Computed values

[Stillinger-Weber (force field)] trigonal Cd2Zn2Se2TeS (P3m1, trigonal): volume = 25.8 Å³ per atom